Cd1 H3 In2 P3 Se1 in Cmc21 by the Wannier-Mott model (on r²SCAN's masses and permittivity) → binding energy of the exciton by the Wannier-Mott model 0.046 eV, radius of the exciton by the Wannier-Mott model 25.8 Å